Task: estimate the r²SCAN+rVV10 result for the reaction CoCp(CO)2 → Co(C5H5)(CO)* + CO (neutral ligand's displacement) on hydroxylated α-cristobalite SiO2(101) with 4.9 single silanols per nm² (1.63 nm² slab cell).
Answer: R(Co-O) in the transition-state geometry, new bond 2.04 Å, d(Co–C) at the TS (bond cleaved) 2.40 Å and lower-bound estimate of the transition structure's imaginary frequency 102 cm⁻¹